{"compound": "CsLi2AsBr6", "space_group": "R-3", "method": "PBEsol", "electron effective mass [m_e]": 0.74}
{"compound": "IrLaH₆", "space_group": "R3̄m", "method": "r2SCAN+D3(BJ)", "electron effective mass [m_e]": 0.67}